| Crystal | Functional | Remark | Reaction enthalpy at 298 K [kJ/mol] | Gibbs energy of reaction at 100 °C and 1 bar [kJ/mol] | Gibbs energy of reaction at 200 °C and 1 bar [kJ/mol] | Gibbs energy of reaction at 300 °C and 1 bar [kJ/mol] | Gibbs energy of reaction at 400 °C and 1 bar [kJ/mol] |
|---|---|---|---|---|---|---|---|
| protonolysis reaction TaClF4(g) + HCl(g) → TaCl2F3(g) + HF(g) | ωB97M-V//ωB97X-D3(BJ) | this method missed its lab check on transition metals' reaction enthalpies | 33.8 | 35.0 | 35.4 | 35.7 | 36.1 |